{"formula": "clean TiN(100)", "case": "reaction HCOOH → O2CH* + H* (by O-H scission, with the H going to the surface's N), lateral cell area: 1.16 nm²", "xc": "rev-vdW-DF2//r2SCAN+rVV10", "remark": "r2SCAN+rVV10 missed its lab check on barriers", "activation barrier relative to the adsorbed state [eV]": 0.01, "TS energy relative to separated reactants [eV]": -1.00}
{"formula": "dimerized Si(100)-(2×1) surface saturated with one Cl atom per dimer atom", "case": "reaction SiHCl3 → SiHCl2* + Cl* (opening one of the surface's Si-Si bonds), lateral cell area: 1.18 nm²", "xc": "HSE06-D3(BJ)//r2SCAN+rVV10", "remark": "r2SCAN+rVV10 missed its lab check on barriers; a higher saddle may lie on the way; an unconfirmed saddle", "activation barrier relative to the adsorbed state [eV]": 3.27, "TS energy relative to separated reactants [eV]": 2.94}
{"formula": "non-crystalline SiO2 with 4.1 F atoms per square nanometre", "case": "ligand transfer F* + SiHCl(CH3)2 → Cl* + SiHF(CH3)2, which hands Cl to a top Si atom (originally bonded to 3 O and 1 F), lateral cell area of 1.45 nm²", "xc": "r2SCAN+rVV10", "remark": "this method missed its lab check on barriers; one patch of a glass that a learned potential made", "Ea from the adsorbed state [eV]": 1.80, "TS energy relative to separated reactants [eV]": 1.33, "Ea,rev (from the adsorbed products) [eV]": 1.51, "overall barrier height with desorption, max(Ej − Ei) for state j after state i [eV]": 1.80}
{"formula": "Co(0001) with a terrace I coverage of 4.8 nm⁻²", "case": "etch step *CoI + *I → CoI2(g) (the Co is an adatom, and takes I from the terrace), lateral cell area of 0.84 nm²", "xc": "RPBE//r2SCAN+rVV10", "remark": "not checked against measurements; another form of the site takes a further ligand with no barrier; other bonds change too", "transition-state energy relative to the initial state of the path [eV]": 0.06, "Ea,rev (from the adsorbed products) [eV]": 0.01}
{"formula": "clean silicon (001) surface with a 2×1 reconstruction", "case": "reaction PH3(g) → PH2* + H* (dissociative adsorption; PH2 goes to the Si atom and H to the Sn atom) at the two atoms of one dimer (bare Si and bare Sn), 2.36 nm² slab cell", "xc": "RPBE//r2SCAN+rVV10", "remark": "r2SCAN+rVV10 missed its lab check on barriers", "Ea from the adsorbed state [eV]": 1.11, "transition state energy with respect to the isolated reactants [eV]": 0.31, "reverse reaction barrier [eV]": 1.19}
{"formula": "adsorbate-free Si0.5Ge0.5(001)-(2×1)", "case": "reaction Si2H6(g) → Si2H5* + H* (dissociative adsorption) at the two atoms of one dimer (bare Si and bare Si), 2.46 nm² slab cell", "xc": "RPBE//r2SCAN+rVV10", "remark": "r2SCAN+rVV10 missed its lab check on barriers; one random arrangement of the alloy", "Ea from the adsorbed state [eV]": 0.14, "transition state energy with respect to the isolated reactants [eV]": 0.32, "reverse reaction barrier [eV]": 1.85, "overall energy barrier (largest rise from any state to a later one) [eV]": 0.32}
{"formula": "hydroxylated monoclinic ZrO2(-111), with 4.5 bridging OH per nm²", "case": "reaction O-H* + Ru(dmpd)2 → O-Ru(dmpd)* + Hdmpd (Ru(dmpd)2 = bis(2,4-dimethylpentadienyl)ruthenium), 1.33 nm² cell", "xc": "ωB97M-V//r2SCAN+rVV10", "remark": "r2SCAN+rVV10 missed its lab check on barriers", "activation barrier relative to the adsorbed state [eV]": 1.51, "TS energy relative to separated reactants [eV]": 0.29}
{"formula": "clean (110) facet of Mo", "case": "reaction Ru(EtCp)2 → Ru(EtCp)* + EtCp* (Ru(EtCp)2 = bis(ethylcyclopentadienyl)ruthenium), lateral cell area: 1.12 nm²", "xc": "optB88-vdW//r2SCAN+rVV10", "remark": "r2SCAN+rVV10 missed its lab check on barriers; a higher saddle may lie on the way; crowded by its periodic images; the adsorbed molecule has a nearly broken bond", "activation barrier relative to the adsorbed state [eV]": 0.60}
{"formula": "hydroxylated α-Al2O3(0001), with 15.3 bridging OH per nm²", "case": "reaction O-H* + MoF6 → O-MoF5* + HF (first ligand exchange), 1.37 nm² cell", "xc": "RPBE//r2SCAN+rVV10", "remark": "r2SCAN+rVV10 missed its lab check on barriers", "reaction barrier starting from an intermediate, E_act [eV]": -0.07, "transition state energy with respect to the isolated reactants [eV]": 0.83, "reverse activation barrier with an intermediate as starting state [eV]": 0.69, "overall kinetic barrier for reaction and desorption (largest cumulative climb between any state and a later one) [eV]": 0.83}
{"formula": "bare anatase TiO2(101)", "case": "ligand transfer O* + SO2Cl2 → O-SO2Cl* + Cl*, which hands Cl to a top Ti atom (originally bonded to 5 O), lateral cell area of 1.55 nm²", "xc": "RPBE//r2SCAN+rVV10", "remark": "not checked against measurements", "Ea from the adsorbed state [eV]": 1.48, "TS energy relative to separated reactants [eV]": 1.66, "Ea,rev [eV]": 1.89, "overall barrier (largest rise from any state to a later one) [eV]": 1.66}
{"formula": "amorphous Si3N4 with 4.3 NH2 and 4.3 NH per nm²", "case": "reaction N-H* + SiMe3(NMe2) → N-SiMe3* + HNMe2 (first ligand exchange), 1.16 nm² cell", "xc": "ωB97M-V//r2SCAN+rVV10", "remark": "r2SCAN+rVV10 missed its lab check on barriers; its edge-sharing tetrahedra may be unusually reactive; one patch of a glass that a learned potential made", "Ea from the adsorbed state [eV]": 1.40, "transition state energy with respect to the isolated reactants [eV]": 0.66, "activation energy of the reverse reaction starting from the adsorbed products [eV]": 1.66, "overall kinetic barrier for reaction and desorption (largest cumulative climb between any state and a later one) [eV]": 1.40}
{"formula": "clean (110) facet of W", "case": "reaction CH3O3S* + H2O → MeSO3H + OH* at a full inhibitor layer of methanesulfonic acid (bound by MeSO3H → CH3SO3* + ½ H2; 6.1 per nm²), lateral cell area: 1.48 nm²", "xc": "optB88-vdW//r2SCAN+rVV10", "remark": "r2SCAN+rVV10 missed its lab check on layers' densities and losses; a higher saddle may lie on the way; a lower path may exist; includes a rearrangement of the surface; the top comes before the co-reactant splits", "activation barrier relative to the adsorbed state [eV]": 1.99}